[harmonic transition-state theory on r2SCAN+rVV10//rev-vdW-DF2] reaction SiH3CH3* → CH3* + SiH3* on Si-terminated CoSi2(111) precovered with 3.6 CO per nm², 1.12 nm² cell (remark: the same calculation in rev-vdW-DF2 missed its lab check on clean surfaces' barriers): log10 k_f(200 °C) in s⁻¹ = -5.8, log10 k_f(300 °C) in s⁻¹ = -2.8, log10 k_f(400 °C) in s⁻¹ = -0.7, lg(k_rev/s⁻¹) at 300 °C, site-normalised, unit coverages = -7.2, log10 of the probability of reaction per impinging gas molecule at 300 °C, provided the layer does not block it = -15.1
[harmonic transition-state theory on optB88-vdW//rev-vdW-DF2] the reaction SiH3N(CH3)2* → SiH2N(CH3)2* + H* on Si-terminated tetragonal MoSi2(112) precovered with 5.6 I per nm², 1.24 nm² cell (remark: the same calculation in rev-vdW-DF2 missed its lab check on clean surfaces' barriers; the surface itself rearranges; the layer rearranges into a higher form than its reference, and a lower one may exist; the search may have missed a lower arrangement of the layer; may be too fast, as any rise to the separated fragments isn't counted): log10 k_f(200 °C) in s⁻¹ = 6.8, log10 k_f(300 °C) in s⁻¹ = 7.8, log10 k_f(400 °C) in s⁻¹ = 8.5
[harmonic transition-state theory on RPBE//rev-vdW-DF2] SiH3N(CH3)2* → SiH2N(CH3)2* + H* on the Si-terminated Mo3Si(110) surface with 3.7 N(CH3)2/nm² preadsorbed, 1.35 nm² cell (remark: the layer rearranges into a higher form than its reference, and a lower one may exist; the search may have missed a lower arrangement of the layer; may be too fast, as any rise to the separated fragments isn't counted): log10 k_f(200 °C) in s⁻¹ = 12.1, log10 k_f(300 °C) in s⁻¹ = 12.4, log10 k_f(400 °C) in s⁻¹ = 12.5
[harmonic transition-state theory on optB88-vdW//rev-vdW-DF2] reaction H2* → 2 H* on Si-terminated PtSi(011) (axes b < a < c) precovered with 11.4 F per nm², 1.58 nm² cell (remark: the same calculation in rev-vdW-DF2 missed its lab check on clean surfaces' barriers; the surface itself rearranges; the layer rearranges into a lower form than its reference; an adsorbed state may be short-lived; the layer has a lower arrangement that the search missed; counts from the reactant's rearranged layer; the search may have missed a lower arrangement of the layer; may include a further rebuilding of the surface; the layer is metastable): log10 k_f(200 °C) in s⁻¹ = -5.6, log10 k_f(300 °C) in s⁻¹ = -2.9, log10 k_f(400 °C) in s⁻¹ = -0.9
[harmonic transition-state theory on r2SCAN+rVV10//rev-vdW-DF2] reaction HfCpCl3* + SiI3* → HfCpCl2* + SiClI3* on Si-terminated HfSi(210) (axes b < c < a) (remark: the same calculation in rev-vdW-DF2 missed its lab check on barriers; an adsorbate has partly split; the barrier may be too low, as DFT didn't follow the whole path): log10 of the forward rate constant in s⁻¹ at 200 °C, per site at unit coverages = -6.5, log10 of the forward rate constant in s⁻¹ at 300 °C, per site at unit coverages = -3.0, log10 of the forward rate constant in s⁻¹ at 400 °C, per site at unit coverages = -0.5
[harmonic transition-state theory on r2SCAN+rVV10//rev-vdW-DF2] dissociation of adsorbed CH3CH(CH3)OH into adsorbed CH3CH(CH2)OH and H on F-precovered Ru(0001) (11.8 F atoms per nm²), 1.02 nm² cell (remark: the same calculation in rev-vdW-DF2 missed its lab check on clean surfaces' barriers; the barrier may be too high, as the path starts above the reactants' lowest state; may be too fast, as any rise to the separated fragments isn't counted): log10 k_f(200 °C) in s⁻¹ = -1.1, log10 k_f(300 °C) in s⁻¹ = 1.2, log10 k_f(400 °C) in s⁻¹ = 2.8
[harmonic transition-state theory on rev-vdW-DF2] the reaction SiH3N(CH3)2* → N(CH3)2* + SiH3* on Sc/Si-terminated ScSi(010) (axes c < a < b) (remark: this method missed its lab check on barriers; the saddle has no imaginary mode on a rigid slab): log10 k_f(200 °C) in s⁻¹ = 10.9, log10 k_f(300 °C) in s⁻¹ = 11.5, log10 k_f(400 °C) in s⁻¹ = 12.0, lg(k_rev/s⁻¹) at 300 °C, site-normalised, unit coverages = 8.0, log10 of the reaction probability per gas-surface collision at 300 °C = 0.0
[harmonic transition-state theory on rev-vdW-DF2] reaction Ta((CH3)3CN)(HN(CH3)2)(N(CH3)2)2(NH)* → Ta((CH3)3CN)(N(CH3)2)2(NH)* + HN(CH3)2* on N-terminated ε-TaN(10-11) (remark: this method missed its lab check on barriers; only an estimate, as no saddle converged): log10 k_f(200 °C) in s⁻¹ = 7.0, log10 k_f(300 °C) in s⁻¹ = 8.1, log10 k_f(400 °C) in s⁻¹ = 8.8, lg(k_rev/s⁻¹) at 300 °C, site-normalised, unit coverages = -8.7
[harmonic transition-state theory on RPBE//rev-vdW-DF2] reaction AlCl* + H* → Al* + HCl* on Al/Cu-terminated θ-CuAl2(101): log10 of the forward rate constant in s⁻¹ at 200 °C, per site at unit coverages = -5.1, log10 of the forward rate constant in s⁻¹ at 300 °C, per site at unit coverages = -1.9, log10 of the forward rate constant in s⁻¹ at 400 °C, per site at unit coverages = 0.4, lg(k_rev/s⁻¹) at 300 °C, site-normalised, unit coverages = 11.2
[harmonic transition-state theory on rev-vdW-DF2] reaction Zr(MeCp)2(CH3)* → Zr(MeCp)2* + CH3* on Si-terminated ZrSi2(021) (axes c < a < b) (remark: this method missed its lab check on barriers; the barrier may be too low, as DFT didn't follow the whole path): log10 k_f(200 °C) in s⁻¹ = 8.1, log10 k_f(300 °C) in s⁻¹ = 9.0, log10 k_f(400 °C) in s⁻¹ = 9.7, lg(k_rev/s⁻¹) at 300 °C, site-normalised, unit coverages = -2.0
[harmonic transition-state theory on rev-vdW-DF2] splitting of surface-bound TiF3 into surface-bound TiF2 and one fluorine adatom on the silicon/titanium-terminated (131) face of C54 TiSi2 (a-axis shortest, c-axis longest) (remark: this method missed its lab check on barriers): log10 k_f(200 °C) in s⁻¹ = 1.6, log10 k_f(300 °C) in s⁻¹ = 3.5, log10 k_f(400 °C) in s⁻¹ = 4.9, lg(k_rev/s⁻¹) at 300 °C, site-normalised, unit coverages = 3.3
[harmonic transition-state theory on r2SCAN+rVV10//rev-vdW-DF2] dissociation of adsorbed H2O into adsorbed OH and H on the Ir(211) surface precovered with 1.6 MeCp ligands per nm², 1.82 nm² cell (remark: the same calculation in rev-vdW-DF2 missed its lab check on clean surfaces' barriers): log10 k_f(200 °C) in s⁻¹ = 7.9, log10 k_f(300 °C) in s⁻¹ = 8.7, log10 k_f(400 °C) in s⁻¹ = 9.3, lg(k_rev/s⁻¹) at 300 °C, site-normalised, unit coverages = 0.9
[harmonic transition-state theory on RPBE//rev-vdW-DF2] CH3CH(CH3)NCHCH3(ads) → CH3CH(CH3)NCCH3(ads) + H(ads) on Al/Cu-terminated η2-CuAl(001) in the b < c < a axis setting: log10 k_f(200 °C) in s⁻¹ = 10.8, log10 k_f(300 °C) in s⁻¹ = 11.3, log10 k_f(400 °C) in s⁻¹ = 11.6, lg(k_rev/s⁻¹) at 300 °C, site-normalised, unit coverages = 8.6, log10 of the reaction probability per gas-surface collision at 300 °C = -4.0
[harmonic transition-state theory on r2SCAN+rVV10//rev-vdW-DF2] the reaction MoI2* + H* → MoI* + HI* on Si-terminated Mo5Si3(110) (remark: the same calculation in rev-vdW-DF2 missed its lab check on barriers; the path's real top is probably higher; only an estimate, as no saddle converged): log10 of the forward rate constant in s⁻¹ at 200 °C, per site at unit coverages = -17.5, log10 of the forward rate constant in s⁻¹ at 300 °C, per site at unit coverages = -12.1, log10 of the forward rate constant in s⁻¹ at 400 °C, per site at unit coverages = -8.2, lg(k_rev/s⁻¹) at 300 °C, site-normalised, unit coverages = 11.1
[harmonic transition-state theory on r2SCAN+rVV10//rev-vdW-DF2] IrCl3* → IrCl2* + Cl* elementary reaction on Si-terminated IrSi ((011) facet, axes b < a < c) with an Si precoverage of 7.6 per nm², 1.57 nm² cell (remark: the same calculation in rev-vdW-DF2 missed its lab check on clean surfaces' barriers; an adsorbed state may be short-lived; it may split as it lands; no saddle, as the path falls straight to the products; may be too fast, as any rise to the separated fragments isn't counted): log10 k_f(200 °C) in s⁻¹ = 11.8, log10 k_f(300 °C) in s⁻¹ = 12.0, log10 k_f(400 °C) in s⁻¹ = 12.2
[harmonic transition-state theory on optB88-vdW//rev-vdW-DF2] Pt(C2H5)F5 + H → PtF5 + C2H6 reaction with all species adsorbed on Pt(111) (remark: the same calculation in rev-vdW-DF2 missed its lab check on barriers; only an estimate, as no saddle converged): log10 of the forward rate constant in s⁻¹ at 200 °C, per site at unit coverages = -4.8, log10 of the forward rate constant in s⁻¹ at 300 °C, per site at unit coverages = -1.5, log10 of the forward rate constant in s⁻¹ at 400 °C, per site at unit coverages = 0.8, lg(k_rev/s⁻¹) at 300 °C, site-normalised, unit coverages = 0.1
[harmonic transition-state theory on RPBE//rev-vdW-DF2] *OCFO → *CO2 + *F over Cu(111): log10 k_f(200 °C) in s⁻¹ = 8.4, log10 k_f(300 °C) in s⁻¹ = 9.4, log10 k_f(400 °C) in s⁻¹ = 10.0, lg(k_rev/s⁻¹) at 300 °C, site-normalised, unit coverages = 3.2
[harmonic transition-state theory on r2SCAN+rVV10//rev-vdW-DF2] CH2CHCHCH2 + O → CH2CHCHCH + OH reaction with all species adsorbed on Rh(100) (remark: the same calculation in rev-vdW-DF2 missed its lab check on barriers): log10 of the forward rate constant in s⁻¹ at 200 °C, per site at unit coverages = 1.3, log10 of the forward rate constant in s⁻¹ at 300 °C, per site at unit coverages = 3.2, log10 of the forward rate constant in s⁻¹ at 400 °C, per site at unit coverages = 4.5, lg(k_rev/s⁻¹) at 300 °C, site-normalised, unit coverages = 3.3
[harmonic transition-state theory on rev-vdW-DF2] dissociation of adsorbed CH3CH2I into adsorbed C2H5 and I on (CH3)3CN-precovered Mo(110) (2.9 (CH3)3CN per nm²), 1.75 nm² cell (remark: this method missed its lab check on clean surfaces' barriers): log10 k_f(200 °C) in s⁻¹ = 9.6, log10 k_f(300 °C) in s⁻¹ = 10.1, log10 k_f(400 °C) in s⁻¹ = 10.5, lg(k_rev/s⁻¹) at 300 °C, site-normalised, unit coverages = -6.9
[harmonic transition-state theory on optB88-vdW//rev-vdW-DF2] reaction Ni(CH2CHCH2)(Cp)* + H* → Ni(Cp)* + CH3CHCH2* on Al/Ni-terminated NiAl(110) precovered with 10.7 H per nm², 0.94 nm² cell (remark: the same calculation in rev-vdW-DF2 missed its lab check on clean surfaces' barriers; the path may rise further; only an estimate, as no saddle converged; may be too fast, as any rise to the separated fragments isn't counted): log10 of the forward rate constant in s⁻¹ at 200 °C, per site at unit coverages = 9.3, log10 of the forward rate constant in s⁻¹ at 300 °C, per site at unit coverages = 9.8, log10 of the forward rate constant in s⁻¹ at 400 °C, per site at unit coverages = 10.1
[harmonic transition-state theory on r2SCAN+rVV10//rev-vdW-DF2] HCl* → Cl* + H* on Al-terminated Ni2Al3(10-11) (remark: the same calculation in rev-vdW-DF2 missed its lab check on barriers): log10 k_f(200 °C) in s⁻¹ = 12.3, log10 k_f(300 °C) in s⁻¹ = 12.2, log10 k_f(400 °C) in s⁻¹ = 12.2, lg(k_rev/s⁻¹) at 300 °C, site-normalised, unit coverages = -7.4, log10 of the reaction probability per gas-surface collision at 300 °C = -0.1
[harmonic transition-state theory on optB88-vdW//rev-vdW-DF2] I stripping from SiI2OC(CH3)(CHC(CH3)(O))* to SiIOC(CH3)(CHC(CH3)(O))* + I* on NiSi(010) with Ni/Si termination (axes b < a < c) (remark: the same calculation in rev-vdW-DF2 missed its lab check on barriers; the barrier may be too low, as DFT didn't follow the whole path): log10 k_f(200 °C) in s⁻¹ = 10.5, log10 k_f(300 °C) in s⁻¹ = 10.8, log10 k_f(400 °C) in s⁻¹ = 11.1, lg(k_rev/s⁻¹) at 300 °C, site-normalised, unit coverages = 5.2
[harmonic transition-state theory on r2SCAN+rVV10//rev-vdW-DF2] reaction AlH3(N(CH3)3)* → AlH2(N(CH3)3)* + H* on Al/Sc-terminated Al3Sc(111) precovered with 2.5 Me-amd per nm², 2.03 nm² cell, Me-amd: N,N'-dimethylacetamidinate (remark: the same calculation in rev-vdW-DF2 missed its lab check on clean surfaces' barriers; the layer rearranges into a higher form than its reference, and a lower one may exist; it may split as it lands; may be too fast, as any rise to the separated fragments isn't counted): log10 k_f(200 °C) in s⁻¹ = 12.6, log10 k_f(300 °C) in s⁻¹ = 12.6, log10 k_f(400 °C) in s⁻¹ = 12.7
[harmonic transition-state theory on optB88-vdW//rev-vdW-DF2] scission of surface-bound CCO into surface-bound CO and a carbon adatom on the Al/Ru termination of RuAl(110) (remark: the same calculation in rev-vdW-DF2 missed its lab check on barriers): log10 k_f(200 °C) in s⁻¹ = 8.5, log10 k_f(300 °C) in s⁻¹ = 9.3, log10 k_f(400 °C) in s⁻¹ = 9.9, lg(k_rev/s⁻¹) at 300 °C, site-normalised, unit coverages = -0.9
[harmonic transition-state theory on optB88-vdW//rev-vdW-DF2] the reaction SiH2Cl* → SiH2* + Cl* on Si/Ti-terminated Ti5Si3(0001) (remark: the same calculation in rev-vdW-DF2 missed its lab check on barriers; the program warned about an electronic state; the barrier may be too low, as DFT didn't follow the whole path): log10 k_f(200 °C) in s⁻¹ = 8.8, log10 k_f(300 °C) in s⁻¹ = 9.5, log10 k_f(400 °C) in s⁻¹ = 9.9, lg(k_rev/s⁻¹) at 300 °C, site-normalised, unit coverages = 0.5
[harmonic transition-state theory on optB88-vdW//rev-vdW-DF2] Al(CH3)F* → AlF* + CH3* step on Al-terminated D0₂₃ ZrAl3(110) (remark: the same calculation in rev-vdW-DF2 missed its lab check on barriers): log10 k_f(200 °C) in s⁻¹ = 6.8, log10 k_f(300 °C) in s⁻¹ = 7.8, log10 k_f(400 °C) in s⁻¹ = 8.5, lg(k_rev/s⁻¹) at 300 °C, site-normalised, unit coverages = 12.5
[harmonic transition-state theory on RPBE//rev-vdW-DF2] the reaction Co(CH2CHCH2)(CO)3* → Co(CH2CHCH2)(CO)2* + CO* on Co(0001) (remark: a ligand is bound by another atom than usual; it probably has a faster way to split; the saddle is mainly another motion than the bond's breaking): log10 k_f(200 °C) in s⁻¹ = 11.1, log10 k_f(300 °C) in s⁻¹ = 11.3, log10 k_f(400 °C) in s⁻¹ = 11.5
[harmonic transition-state theory on RPBE//rev-vdW-DF2] Rh(CH2CHCH2)(CO)2* ⟶ Rh(CO)2* + CH2CHCH2* on Al/Rh-terminated RhAl(110) with a CH3CH(CH2)CH3 areal density of 2.0 per nm², 1.01 nm² cell (remark: the layer rearranges into a higher form than its reference, and a lower one may exist; may be too fast, as any rise to the separated fragments isn't counted): log10 k_f(200 °C) in s⁻¹ = 7.9, log10 k_f(300 °C) in s⁻¹ = 8.9, log10 k_f(400 °C) in s⁻¹ = 9.6, log10 of the probability of reaction per impinging gas molecule at 300 °C, provided the layer does not block it = -3.7
[harmonic transition-state theory on optB88-vdW//rev-vdW-DF2] surface reaction HCHO_ads → CH2_ads + O_ads on HfN(100), Hf/N termination (remark: the same calculation in rev-vdW-DF2 missed its lab check on barriers): log10 k_f(200 °C) in s⁻¹ = 4.1, log10 k_f(300 °C) in s⁻¹ = 5.7, log10 k_f(400 °C) in s⁻¹ = 6.9, lg(k_rev/s⁻¹) at 300 °C, site-normalised, unit coverages = 3.1, log10 of the reaction probability per gas-surface collision at 300 °C = 0.0
[harmonic transition-state theory on rev-vdW-DF2] the reaction SiH3Cl* → SiH3* + Cl* on Ni-terminated δ-Ni2Si(100) (axes b < a < c) precovered with 13.4 Si per nm², 1.05 nm² cell (remark: this method missed its lab check on clean surfaces' barriers): log10 k_f(200 °C) in s⁻¹ = 6.4, log10 k_f(300 °C) in s⁻¹ = 7.4, log10 k_f(400 °C) in s⁻¹ = 8.0, log10 of the reaction probability per gas-surface collision at 300 °C = -4.4
[harmonic transition-state theory on optB88-vdW//rev-vdW-DF2] the reaction Al(CH3)2Cl* → Al(CH3)Cl* + CH3* on Al-terminated γ-TiAl(110) precovered with 8.8 Cl per nm², 1.37 nm² cell (remark: the same calculation in rev-vdW-DF2 missed its lab check on clean surfaces' barriers; the surface itself rearranges; the layer rearranges into a lower form than its reference; an adsorbed state may be short-lived; the layer has a lower arrangement that the search missed; the barrier may be far too high, as the path may not begin at the reactant's lowest pose; the saddle has no imaginary mode on a rigid slab; counts from the reactant's rearranged layer; the top may be too high, as its layer is in a higher form than the reactant's; the search may have missed a lower arrangement of the layer; may include a further rebuilding of the surface; the layer is metastable; the saddle is mainly another motion than the bond's breaking; may be too fast, as any rise to the separated fragments isn't counted): log10 k_f(200 °C) in s⁻¹ = -13.2, log10 k_f(300 °C) in s⁻¹ = -9.2, log10 k_f(400 °C) in s⁻¹ = -6.4
[harmonic transition-state theory on r2SCAN+rVV10//rev-vdW-DF2] elementary step HI* → H* + I* on the Si-terminated NbSi2(10-12) surface bearing 9.8 pre-adsorbed Si per nm², 1.53 nm² cell (remark: the same calculation in rev-vdW-DF2 missed its lab check on clean surfaces' barriers; an adsorbed state may be short-lived; no saddle, as the path falls straight to the products): log10 k_f(200 °C) in s⁻¹ = 13.0, log10 k_f(300 °C) in s⁻¹ = 12.9, log10 k_f(400 °C) in s⁻¹ = 12.7